When MnFe (Cmmm) is calculated with MEAM (force field) (remark: without LO-TO splitting), the top optical phonon is 207 cm⁻¹.
When NbRuPtPd (Pmmm) is calculated with PET-MAD-S 1.6 (machine-learned potential) (remark: without LO-TO splitting), the top optical phonon is 204 cm⁻¹.